{"compound": "non-crystalline In–Ga–Zn oxide with [In]:[Ga]:[Zn] = 5:1:6", "system": "O atom (bonded to 4 In; 2.54 Å from the defect) at an O vacancy holding two H (charge +2; as one H on metal and a hydroxyl; the missing O was bonded to 1 In and 2 Zn; nearest metals Zn at 1.9 Å, Zn at 2.0 Å, In at 2.2 Å, Zn at 2.7 Å and Zn at 3.1 Å)", "method": "LAK on r2SCAN geometries", "remark": "such values missed their lab check; a learned potential made the glass", "quadrupole coupling C_Q of ¹⁷O [MHz]": -1.84}
{"compound": "V_N near the HfO2/GaN(0001) interface", "system": "6.2 Å deep in GaN from interface 2, the N-polar (000-1) face of GaN in contact with HfO2, 4-fold Ga coordinated", "method": "hybrid DFT (HSE06)", "remark": "one site in one model; a metastable level; this method missed its lab check", "transition level above valence band of amorphous HfO2 (+2/+1) [eV]": 1.12, "transition level below conduction band of amorphous HfO2 (+2/+1) [eV]": 4.43}